Simulation summary

Calculations on Co2HfPt2 (space group I4/mmm, #139) with MACE-MPA-0 (machine-learned potential) yield a lowest Γ-point phonon frequency excluding acoustic modes (imaginary reported as negative) of 82.40 cm-1.

With PBEsol, we obtain for SiGe (space group P3m1, #156) a lowest Γ-point phonon frequency excluding acoustic modes (imaginary reported as negative) of 62.48 cm-1.

Calculations on Ge3SiC2 (space group P3m1, #156) with GFN1-xTB (tight binding) yield a lowest Γ-point phonon frequency excluding acoustic modes (imaginary reported as negative) of -475.6 cm-1.

With PET-OMAD-S (machine-learned potential), we obtain for a nanosheet of WMoS4 (ε_biax = +1% in plane) a lowest Γ-point phonon frequency excluding acoustic modes (imaginary reported as negative) of 143.0 cm-1.

With PBE, we obtain for CaMgF4 (space group Cmmm) a lowest Γ-point phonon frequency excluding acoustic modes (imaginary reported as negative) of 68.35 cm-1, an average electronic part of the relative permittivity of 2.045 and an isotropically averaged refractive index n(λ → ∞) of 1.430.

With PBEsol, we obtain for PbCaHf2O6 (space group P4/mmm) a lowest Γ-point phonon frequency excluding acoustic modes (imaginary reported as negative) of -195.6 cm-1, an average electronic part of the relative permittivity of 5.489, an isotropically averaged refractive index n(λ → ∞) of 2.343 and an optical birefringence (extraordinary minus ordinary) of -0.019.

Calculations on 2H-WSSe (space group P63mc, #186) (biaxially strained by +2% in the (0001) plane, cell otherwise fixed) with PBE+D3(BJ) yield a lowest Γ-point phonon frequency excluding acoustic modes (imaginary reported as negative) of 25.35 cm-1, an average electronic part of the relative permittivity of 12.51 and an isotropically averaged refractive index n(λ → ∞) of 3.537.

Calculations on Mg2CdZnO4 (space group P4/mmm) (-1.5% biaxial strain in the (001) plane) with LDA yield a lowest Γ-point phonon frequency excluding acoustic modes (imaginary reported as negative) of 100.1 cm-1.